First-principles data

- tetragonal InGaAl₂N₄ (I4̄2m), neutral Ga monovacancy (V_Ga), 32-atom supercell, referenced to the pure elements: r2SCAN+rVV10 (remark: doubtful: it includes the strain energy of another functional's geometry) defect formation enthalpy ΔH_f 7.35 eV
- Ba2Au3Cu (Fmmm), neutral Au vacancy (site 1 of 2), 36-atom cell, from the pure elements: PBEsol defect formation enthalpy ΔH_f 1.22 eV
- Ti3B2 (P4/mbm), neutral B vacancy, 30-atom cell, B-rich: SevenNet-l3i5 (machine-learned potential) defect formation enthalpy ΔH_f 2.75 eV
- cubic Ce₄Rh₁₂Si (Im3̄m), neutral Rh monovacancy (V_Rh) (9-fold site), 34-atom supercell, referenced to the pure elements: PET-OMat-S (machine-learned potential) defect formation enthalpy ΔH_f 0.79 eV
- cubic CoHfF₆ (Fm3̄m), neutral Hf monovacancy (V_Hf), 32-atom supercell, referenced to the pure elements: r2SCAN (remark: doubtful) defect formation enthalpy ΔH_f 13.51 eV
- hexagonal La₃CdAlS₇ (P6₃), neutral antisite Cd on the La sublattice (Cd_La), 24-atom supercell, referenced to the pure elements: MACE-MPA-0 (machine-learned potential) defect formation enthalpy ΔH_f 5.30 eV
- monoclinic Y₄Al₄O₁₁ (Pm), neutral Al interstitial (Alᵢ), 38-atom supercell, referenced to the pure elements: r2SCAN defect formation enthalpy ΔH_f 7.78 eV
- Au3SnSb2 (I4/mmm), neutral Au vacancy (next to 2 Sb and 4 Sn), 30-atom cell, from the pure elements: LDA (remark: doubtful: it includes the strain energy of another functional's geometry) defect formation enthalpy ΔH_f 0.92 eV
- monoclinic Ba₄Bi₂S (C2/m), neutral S interstitial (Sᵢ), 28-atom supercell, referenced to the pure elements: AM05 (remark: doubtful: it includes the strain energy of another functional's geometry) defect formation enthalpy ΔH_f -1.90 eV
- rhombohedral Mg₂Cd₃S₄Te (R3m), neutral Mg interstitial (Mgᵢ), 40-atom supercell, referenced to the pure elements: r2SCAN+D3(BJ)-ATM defect formation enthalpy ΔH_f 2.38 eV
- tetragonal Mg₃ZnIn₂ (P4/mmm), neutral In monovacancy (V_In), 24-atom supercell, referenced to the pure elements: PET-OMAD-S (machine-learned potential) defect formation enthalpy ΔH_f 0.84 eV
- monoclinic Sn₃Ge₁₃ (Cm), neutral Ge monovacancy (V_Ge) (site 6 of 13), Ge-rich limit, 48-atom supercell: revTPSS (remark: doubtful: it includes the strain energy of another functional's geometry) defect formation enthalpy ΔH_f 1.52 eV